1. tetragonal CdTiGa2 (space group #123): HSE06 density of states within about 0.2 eV of the Fermi level 0.279 states/eV per atom, mean Fermi velocity 7.194 10⁵ m/s, shear modulus (Hill average) 54.10 GPa, Young's modulus (Hill average) 137.9 GPa, elastic constant C11 179.3 GPa, elastic constant C12 64.81 GPa
2. monoclinic CsTaSb2O8 (space group #12): PBEsol median energy of the optical transitions 6.781 eV
3. orthorhombic ZrSe3 (space group #63), at 4.5 GPa: GFN1-xTB (tight binding) density of states within about 0.2 eV of the Fermi level 0.308 states/eV per atom
4. orthorhombic KTlCdSnSe4 (space group #23): r2SCAN density 5.700 g/cm³, mean distance to the nearest neighbour 2.792 Å, lattice constant a 6.984 Å, lattice constant b 8.111 Å, lattice constant c 8.129 Å, mean distance from the Se site to its 2 nearest neighbours 2.633 Å